Computed values

Cu2TcI6 (R-3) by r²SCAN+rVV10 -> formation energy -0.18 eV per atom
LuTb (P-6m2), (10-10) face by r2SCAN -> surface energy 1.12 J/m²
CdSeHBr (P6<sub>3</sub>mc) by r²SCAN+rVV10 -> density 4.85 g/cm³, energy above competing phases 44 meV/atom, cohesive energy 2.50 eV/atom
CaMgTi2O6 (R3) by HSE06 -> net magnetic moment 0.00 μB per atom
GaLaCa (P6<sub>3</sub>/mmc) by r²SCAN+rVV10 -> formation energy -0.52 eV per atom
Pd<sub>6</sub>CaBAs (F-43m) by r2SCAN -> density 9.19 g/cm³, cohesive energy 4.36 eV/atom, states at Fermi level 0.654 per eV per atom
PbNi<sub>2</sub>Lu<sub>4</sub>Ge<sub>4</sub> (C2/m), (60-1) face, spin polarisation off by r2SCAN -> surface energy 1.09 J/m²
AlGaZnO<sub>4</sub> (Imma) by HSE06 -> volume 9.9 Å³ per atom
InSiS<sub>3</sub> (R-3) by r2SCAN -> density-of-states mass of the electrons 0.28 mₑ, density-of-states mass of the holes 2.35 mₑ, electrons' least distance to the next band, among the states near their edge 1.00 eV, electron mass in the lightest direction 0.24 mₑ, electron mass in the heaviest direction 0.40 mₑ, distance from the electrons' edge to the other spin's 0.00 eV
Sr4ZnO5 (I4) by r2SCAN -> computed least direct gap 3.23 eV
Sn<sub>3</sub>Co<sub>2</sub> (C2/c) by r2SCAN -> largest atomic moment 0.64 μB, magnetisation 0.00 T, size of the spin polarisation at Fermi level 0.00 %, lead of parallel spins over the best other order -9 meV per magnetic atom
NiMg<sub>3</sub>O<sub>4</sub> (Pm-3m), (100) face by r2SCAN -> adsorption energy of H2O on a metal or metalloid ion -0.64 eV, adsorption energy of NH3 on a metal or metalloid ion -0.64 eV, adsorption energy of H2O on a metal or metalloid ion less that of NH3 0.00 eV
In<sub>2</sub>ZnAg<sub>2</sub>S<sub>5</sub> (Cm), point defect Na<sub>Zn</sub> by the study of a defect (r²SCAN, against HSE06's band edges) -> defect's formation energy in mid-gap, under the growth that favours it 0.45 eV
CuNbS2 (P63mc) by r2SCAN -> volume 16.4 Å³ per atom
Ca5Ni17Ge8 (Amm2), (011) surface, no spin by r2SCAN -> surface energy 1.21 J/m²
NiScP (Pnma) by PBEsol -> formation energy -1.30 eV per atom
InNi<sub>2</sub>Ce<sub>2</sub> (P4/mbm), (201) face by r2SCAN -> adsorption energy of H by r2SCAN -0.79 eV, adsorption energy of N by r2SCAN -1.81 eV, adsorption energy of H less that of N by r2SCAN 1.02 eV
RhAs (Pnma) by r2SCAN -> shear modulus 69 GPa, Young's modulus 182 GPa
RuCoSrO<sub>5</sub> (C2/c) by HSE06 -> computed least direct gap 2.12 eV, density 5.30 g/cm³, energy above competing phases 25 meV/atom
PdCuKS<sub>5</sub> (P2<sub>1</sub>/m) by r²SCAN+rVV10 -> net magnetic moment 0.00 μB per atom
Sc2Fe3Si (P63/mmc) by r2SCAN -> mean energy of a set of vacancies 2.68 eV
PaTlO<sub>3</sub> (Pm-3m) by HSE06 -> volume 16.6 Å³ per atom
Li2SiO3 (Cmc21) by r²SCAN+rVV10 -> net magnetic moment 0.00 μB per atom
face-centered cubic Au, (111) face, sites: 1 by RPA, on RPBE's structures -> adsorption energy of Cl in the RPA -0.21 eV